Calculated properties

amorphous In-Ga-Zn-O (In:Ga:Zn = 2:1:1), O atom (of a hydroxyl; neighbours In at 2.17 Å (which has 6 O), In at 2.25 Å (6 O), In at 2.29 Å (6 O); H at 0.967 Å; 0.97 Å from the defect) at interstitial H (charge +1; as a hydroxyl; nearest metals In at 2.7 Å, In at 2.7 Å, In at 2.8 Å, In at 3.2 Å and Ga at 3.4 Å); LAK ΔSCF on r2SCAN geometries (remark: a learned potential made the glass; without the cell's charged background, about 0.2 eV higher per unit of positive charge); oxygen 1s core-level binding energy minus its mean value in the film without defects 2.38 eV
gas-phase dissociative electron attachment e⁻ + ZnCl(hfac) → Zn(hfac)⁻ + Cl, hfac: hexafluoroacetylacetonato; ωB97M-V//ωB97X-D3(BJ) (remark: not checked against measurements); E_th (thermochemical, 0 K) 2.05 eV
β-Si3N4(0001) with surface densities of 6.0 nm⁻² for NH2 and 6.0 nm⁻² for NH, band of the N-H stretch of hydrogen-bonded NH2 bonded to Si (one mode per cell) at the reacting site after the step N-H* + Hf(NEtMe)4 → N-Hf(NEtMe)3* + HNEtMe, 1.5 nm² cell; rev-vdW-DF2 (remark: not checked against measurements; the product may have lower forms); absolute IR intensity A per cell (E-field perpendicular to the surface) 80 km/mol
gaseous NsBu2, name: di-sec-butylaminyl radical; ωB97M-V//ωB97X-D3(BJ); N 2p contribution to the orbital occupied by the extra electron at the optimized anion geometry 76 %; C 2p contribution to the orbital occupied by the extra electron at the optimized anion geometry 9 %; H 1s contribution to the orbital occupied by the extra electron at the optimized anion geometry 8 %; root-mean-square radius of the excess electron's orbital at the optimized anion geometry 1.6 Å
hydroxyl-terminated α-Al2O3(0001) (15.3 μ-OH/nm²), band of the O-H stretch of weakly hydrogen-bonded OH bonded to two Al (3 modes per cell) at the reacting site after the step O-H* + MoCl5 → O-MoCl4* + HCl, 1.4 nm² cell; rev-vdW-DF2 (remark: the product may have lower forms); average length of the stretching bonds 0.976 Å
NiSi thermal ALD (Ni(Me-amd)2/purge/SiH2Cl2/purge) on NiSi(111) with mixed Ni/Si termination, doses: 10 Pa for 2 s then 100 Pa for 10 s, with 5 s purges, Me-amd: N,N'-dimethylacetamidinate; a mean-field microkinetic model on r2SCAN+rVV10//rev-vdW-DF2 (worse than guessing on published processes) (remark: this model missed its lab check; growth from the precursor alone may be false; the precursor already loosens a ligand as it lands; the model has no sink for the precursor's carbon, so any that stays limits growth; no growth of NiSi, with solid C favoured; that may be false, as this functional puts deposition too far uphill); net Ni deposition per ALD cycle at 100 °C 0.00 atoms/nm²; net Si deposition per ALD cycle at 100 °C 0.00 atoms/nm²
wurtzite Al0.67Sc0.33N with P on 4.17% of the anion sites, stress-free, one quasi-random Al32Sc16P2N46 cell; LDA; κ_⊥ (static, perpendicular to c, fixed strain) 10.30; static dielectric constant along c at fixed strain 13.65
bixbyite In2O3 [Ia-3], Cu on In's site, charge -1, spin 1/2, on the In site with 6 O at a mean 2.19 Å, about C2 symmetry, nucleus: O with 3 In at 2.13 to 2.18 Å and 1 Cu at 2.17 Å, 2.17 Å from the atom with the most spin, mean of 2 alike; HSE06; principal component of A(¹⁷O) with the smallest absolute value -16.1 MHz; ¹⁷O A-tensor eigenvalue of intermediate magnitude -16.1 MHz; ¹⁷O principal hyperfine coupling constant (largest in magnitude) -42.2 MHz; core-polarization contribution to the ¹⁷O isotropic hyperfine coupling constant 6.78 MHz